DFT results

According to PBE+D3(BJ), an atomically thin sheet of Bi2Sb2Se3Te3 (No. 6) (thickness of 2 layers) (remark: doubtful) has a VBM depth below vacuum of 4.70 eV.
At the GGA-PBEsol level, Hg2ZnTe3 (Cc) shows a ΔEf of -0.23 eV atom⁻¹.
At the r2SCAN+rVV10 level, ZnCuSn6O8 (No. 107) shows a total magnetic moment per atom of 0.06 μB/atom.
According to optB88-vdW, FeTaSe4 (Cm) has a D(E) averaged from about 0.2 eV below to about 0.2 eV above EF of 0.307 states/eV per atom.